Computed values

HSE06+SOC predicts that n-type conduction in Li<sub>2</sub>SnSe<sub>3</sub> (Cc) has a thermopower at 900 K for a doping level of 1e+18 cm⁻³ of -564 μV K⁻¹, a thermopower at 900 K for a doping level of 1e+19 cm⁻³ of -369 μV K⁻¹, a thermopower at 900 K for a doping level of 1e+20 cm⁻³ of -202 μV K⁻¹ and a thermopower at 900 K for a doping level of 1e+21 cm⁻³ of -93 μV K⁻¹.

r2SCAN+rVV10 gives CsAgCl<sub>2</sub> (Cmcm) a vibrational free energy at 50 K of 17 meV atom⁻¹, a vibrational free energy at 100 K of 8 meV atom⁻¹, a vibrational free energy at 200 K of -24 meV atom⁻¹, a vibrational free energy at 298 K of -68 meV atom⁻¹, a vibrational free energy at 600 K of -248 meV atom⁻¹ and a vibrational free energy at 1000 K of -545 meV atom⁻¹.